First-principles data

crystal, case, method, remark, change in work function on coating [eV]
bare Pt(111), "ordered monolayer of the thiol C6H5F9S (R-SH → RS* + ½ H2, R = 1H,1H,2H,2H-perfluorohexyl), 3.75 molecules per nm², 1 per cell", optB88-vdW on rev-vdW-DF2 geometries, this kind of calculation missed its lab check; such changes were mostly too negative; noisy by about 0.05 eV, -0.34